Calculated properties

Cs1 N2 W1 [Fd-3m, #227] was studied in r2SCANh, where its theoretical band gap equals 0.00 eV.